Computed values

| Formula | Space group | Case | Method | Remark | Result |
|---|---|---|---|---|---|
| BiZn2SbO6 | R-3 | - | r2SCAN meta-GGA | - | hole effective mass (harmonic mean over directions) 1.240 m₀ |
| TiCu3 | Pmmn | -2% uniaxial strain along [010] | EAM (force field) | - | min. optical phonon freq. at Γ (imag. as negative) 78.31 1/cm |
| ZnMnSr2O2Te2 | Cm | - | DFT (PBEsol) | - | hole effective mass (harmonic mean over directions) 1.236 m₀; G_VRH 24.32 GPa; modulus of elasticity (Hill average) 63.00 GPa; highest Γ-point phonon frequency of the simulation cell 597.9 1/cm; maximum local spin moment 3.497 μB; isotropic Poisson ratio (VRH) 0.295 |
| PbCd3SeTe3 | Pmm2 | - | r²SCAN+rVV10 | - | theoretical Eg 1.36 eV |
| BaGa2O4 | I41/a | - | HSE06 hybrid DFT | - | theoretical Eg 3.27 eV |
| NiCo4 | Immm | +2.4% (100) biaxial strain, out-of-plane dimension fixed | DFT (PBEsol) | - | magnetic moment 1.46 μB/atom |
| InRhIrZr | I-4m2 | - | MACE-MPA-0 (machine-learned potential) | without LO-TO splitting | highest optical phonon frequency at Γ 196 1/cm |
| Rh3Ca2As | R-3m | -0.5% biaxial strain parallel to (0001) | DFT (PBEsol) | - | mean atomic volume 17.0 Å3/atom |
| L12 AgPt3 | - | -1.6% [001] uniaxial strain | EAM (force field) | without LO-TO splitting | highest optical phonon frequency at Γ 190 1/cm |
| Al2RuTi | F-43m | -1.2% biaxial strain parallel to (001) | PET-MAD-S 1.6 (machine-learned potential) | - | strain-induced change in total energy 1.538 meV/atom; average in-plane normal stress (+ tensile, − compressive) -1.424 GPa |
| Pt2Ti3Si | P4/mmm | - | DFT (PBEsol) | without LO-TO splitting | highest optical phonon frequency at Γ 362 1/cm |
| InZr4B2S | P-6m2 | - | SevenNet-0 (machine-learned potential) | - | G_VRH 43.59 GPa; modulus of elasticity (Hill average) 116.3 GPa; elastic constant C11 166.9 GPa; elastic constant C12 84.02 GPa; elastic constant C13 90.44 GPa; elastic constant C33 188.0 GPa |
| PtMn3As | P-4m2 | - | HISS | - | mean atomic volume 21.4 Å3/atom |
| ZnPtBa | P6_3/mmc | +2% [11-20] uniaxial strain | r2SCAN meta-GGA | - | near-Fermi-level density of states (DOS, window half-width ≈ 0.2 eV) 0.412 states/eV per atom; strain-induced change in total energy 1.447 meV/atom; uniaxial stress (tension positive) 0.989 GPa |
| LiNaRb2S2 | P-4m2 | - | DFT (PBEsol) | - | bulk modulus B0 26 GPa |
| Sn2Pb3SeTe4 | I4mm | P = 6 GPa | PET-OMat-S (machine-learned potential) | - | mean atomic volume 29.7 Å3/atom |